First-principles data

Within r²SCAN+rVV10, monoclinic (P21/c) HfO2 with Mn on 9.38% of the cation sites and compensating vacancies on 4.69% of the O sites (stress-free, one quasi-random Hf29Mn3O61 cell) is found to have an effective coordination number of Mn of 5.7, a mean bond length around Mn of 2.157 Å, an effective coordination number of Hf of 6.5, a mean bond length around Hf of 2.116 Å, an effective coordination number of O of 3.4 and a mean bond length around O of 2.120 Å.